| Formula | Space group | System | Functional | Result | expt. |
|---|---|---|---|---|---|
| MgAu<sub>2</sub> | No. 62 | start: r²SCAN | G₀W₀@r2SCAN | hot-electron lifetime at 2 eV (G0W0) 13.0 fs; G₀W₀ IMFP for 2 eV electrons 13.3 nm; quasihole lifetime at 2 eV from one-shot GW 12.1 fs; hole IMFP at 2 eV (G0W0) 9.0 nm; G₀W₀ IMFP for 5 eV electrons 3.3 nm | - |
| Zn<sub>3</sub>PBr<sub>2</sub>Cl | No. 6 | - | HSEsol | theoretical band gap E<sub>g</sub> 2.7 eV | - |
| zircon-type ScVO<sub>4</sub> | No. 141 | - | r2SCAN+rVV10 | ρ<sub>calc</sub> 3.81 g/cm³; energy relative to competing phases -81 meV per atom; cohesion energy 6.61 eV atom⁻¹ | density 3600 kg/m³ |
| Sr<sub>6</sub>Y<sub>2</sub>Al<sub>4</sub>O<sub>15</sub> | No. 5 | - | r2SCAN, Reuss's bound at 300 K | r2SCAN-calculated K<sub>Reuss</sub> at 300 K 98.8 GPa | - |
| Zn3Al2Te6 | R3 | - | HSE06 | theoretical band gap E<sub>g</sub> 2.5 eV | - |
| Gd<sub>6</sub>IrO<sub>12</sub> | No. 148 | - | r²SCAN | net magnetization 0.0 μB/atom | - |
| MgBe<sub>2</sub>Se<sub>3</sub> | No. 9 | - | at 0 K, r2SCAN | largest component of the clamped Pockels tensor 0.75 pm/V; max. n³r^S/ε (ε parallel to the field) 1.12 pm/V; clamped n³r along the optimal direction 8.79 pm/V | - |
| Ba<sub>2</sub>ZnSe<sub>3</sub>(102) slab | No. 62 | - | r2SCAN+rVV10 | surface energy 0.7 J/m² | - |